Simulation summary

HfO2 on Si(001) with an interfacial SiO2 layer, O vacancy (charge 0; 0.2 Å into the Si from the Si/SiO2 interface at the channel's lower face; nearest its centre are Si at 1.3 Å, Si at 1.3 Å and O at 2.3 Å) in a stack
functional: PBEsol on HSE06 geometries
remark: atoms' shifts narrowly missed their lab check; one small model of the interface
initial-state Si 2p binding energy shift due to the defect, for a single atom 3.6 Å from the defect centre: -0.13 eV
initial-state O 1s binding energy shift due to the defect, for a single atom 3.9 Å from the defect centre: 0.00 eV
initial-state Si 2p binding energy shift due to the defect, for a single atom 4.2 Å from the defect centre: -0.01 eV

CoSi2 (space group Fm-3m), Ar at an interstitial site (Ar_i), most stable site, Ar takes a site of Co and pushes that atom out, Ar next to 8 Si and 1 Co, host Co displaced off the lattice sites
functional: DFT-r2SCAN
smallest ħω of the three localized Ar modes in a rigid host lattice: 23 meV
second-lowest of the three local vibrational mode energies of Ar (host atoms fixed): 23 meV
highest vibrational mode energy ħω of Ar (host atoms fixed): 29 meV

amorphous Ga-Zn oxide (Ga:Zn = 1:2), Ga atom (neighbours O at 1.82, 1.84 and 1.86 Å; H at 1.68 Å; nearest metal Zn at 2.77 Å; 1.68 Å from the defect) at an O vacancy with one H 4.0 Å away (charge -1; as H on metal; the missing O was bonded to 1 Ga and 2 Zn; the metals nearest to the vacant site are Zn at 1.4 Å, Zn at 1.7 Å, Ga at 2.1 Å, Ga at 3.1 Å and Zn at 3.2 Å)
functional: LAK ΔSCF on r2SCAN geometries
remark: not checked against measurements; a learned potential made the glass; metals trap two of the electrons, and in HSE06 such forms are almost never as stable as charge +1; without the cell's charged background, about 0.2 eV higher per unit of positive charge
ΔBE(Ga 2p) relative to the Ga mean in the defect-free film: 0.08 eV

amorphous phase of In-Ga-Zn-O with 2:1:1 cation stoichiometry, In atom (bonded to 7 O; 3.67 Å from the defect) at interstitial H (charge -1; as H on metal; nearest metals In at 1.8 Å, In at 1.9 Å, Zn at 2.7 Å, Zn at 3.0 Å and In at 3.2 Å)
functional: HSE06 on r2SCAN geometries
remark: such values missed their lab check, which had only other elements; a learned potential made the glass; usually not the lowest form at this charge
¹¹⁵In NQCC (C_Q): 251 MHz

amorphous phase of In-Ga-Zn-O with 2:3:1 cation stoichiometry, Ga atom (bonded to 5 O; 3.20 Å from the defect) at interstitial H (charge -1; as a hydroxyl; nearest metals Ga at 2.4 Å, Zn at 2.6 Å, In at 2.8 Å, Ga at 3.0 Å and Ga at 3.1 Å)
functional: HSE06 on r2SCAN geometries
remark: such values missed their lab check; a learned potential made the glass; metals trap two of the electrons, and in HSE06 such forms are almost never as stable as charge +1; includes a lasting rearrangement of the glass
C_Q(⁷¹Ga): 19.0 MHz

reaction Rh(C2H4)2(acac)(g) + 43/6 O3(g) → Rh(s) + 7 CO2(g) + 2 CO(g) + 15/2 H2O(g), acac: acetylacetonate
functional: RPBE//rev-vdW-DF2
remark: this method missed its lab check, putting depositions too far uphill
ZPE-uncorrected reaction energy (electronic energies only): -53.07 eV
reaction free energy at 200 °C with each gas at 1 bar: -58.60 eV
reaction free energy at 300 °C with each gas at 1 bar: -59.78 eV
reaction free energy at 400 °C with each gas at 1 bar: -60.94 eV

amorphous oxide of Ga and Zn in the atomic ratio 1:1, O atom (bonded to 2 Ga and 1 Zn; 2.92 Å from the defect) at an O vacancy with one H 2.5 Å away (charge -1; as H on metal; the missing O was bonded to 1 Ga and 2 Zn; the metals nearest to the vacant site are Ga at 1.6 Å, Zn at 1.7 Å, Zn at 2.2 Å, Ga at 2.9 Å and Ga at 3.3 Å)
functional: HSE06 on r2SCAN geometries
remark: such values missed their lab check; a learned potential made the glass; metals trap two of the electrons; the sign means little, as η is near 1
¹⁷O quadrupolar coupling constant C_Q: 4.45 MHz

amorphous In-Ga-Zn oxide (In:Ga:Zn = 4:1:1), H atom (neighbours In at 1.87 Å (which has 5 O), In at 2.04 Å (4 O); nearest O at 2.60 and 2.70 Å; H at 2.28 Å) at an O vacancy holding two H (charge 0; as two H on metals; the missing O was bonded to 4 In; nearest metals In at 2.1 Å, In at 2.2 Å, In at 2.3 Å, In at 2.4 Å and Ga at 3.2 Å)
functional: DFT-r2SCAN
remark: such values missed their lab check, which had only other elements; a learned potential made the glass
C_Q (e²qQ/h) of ²H: 0.057 MHz
electric-field-gradient (EFG) asymmetry η: 0.07

N on O's site near the interface of amorphous HfO2 on amorphous InGa3Zn2O8, 1.9 Å into the amorphous HfO2 from interface 1, at a site bonded to 3 Hf + 1 Zn, Fermi level at the VBM of amorphous InGa3Zn2O8, against N2 molecules and O2 molecules
functional: DFT-HSE06
remark: one site in one model; not checked against measurements
formation energy (q = 0): 5.37 eV
formation energy (q = -1): 7.49 eV

gas-phase dissociation La(NH2)(NMe2)2 → La(NMe2)2 + NH2
functional: CCSD(T)//ωB97X-D3(BJ)
remark: not checked against measurements
D_0: 3.92 eV

CH2CHCH(ads) on (Al,Rh)-terminated RhAl(110) with I preadsorbed at 3.0 nm⁻², 1.01 nm² cell
functional: rev-vdW-DF2
shortest C-Al distance (adsorbate C, surface Al): 2.00 Å
shortest C-Rh distance (adsorbate C, surface Rh): 2.19 Å
intra-adsorbate C–H bond length: 1.10 Å
length of the longest C-C bond within the adsorbed species: 1.47 Å

interstitial Rh in amorphous Ta2O5, charge 0, mean over cells
functional: r2SCAN+rVV10 on r2SCAN geometries
remark: not checked against measurements; a learned potential made the glass
ΔE‡ for 10 Å migration from the lowest-energy site: 1.26 eV